Calculated properties

We ran r2SCAN on GaAlN₂ (Pmn2₁, no. 31) and found that its ΔHf is -1.1 eV atom⁻¹.